{"compound": "Ba2PtAu6Bi", "space_group": "C2/m", "method": "DFT (r2SCAN)", "Ba 5p electron count per atom (filled states)": 6.0, "normalized first moment of the occupied Ba 5p projected density of states about E_F [eV]": -13.95, "Pt 5d electron count per atom (filled states)": 9.3, "normalized first moment of the occupied Pt 5d projected density of states about E_F [eV]": -2.61, "Au 5d electron count per atom (filled states)": 9.8, "normalized first moment of the occupied Au 5d projected density of states about E_F [eV]": -4.44}
{"compound": "Rb2Bi(ClO4)5", "space_group": "P-1", "method": "DFT (r2SCAN)", "stiffness coefficient c44 [GPa]": 8.7, "stiffness coefficient c55 [GPa]": 7.6, "stiffness coefficient c66 [GPa]": 7.4, "stiffness coefficient c14 [GPa]": -0.3, "stiffness coefficient c15 [GPa]": 1.7, "stiffness coefficient c16 [GPa]": 0.5}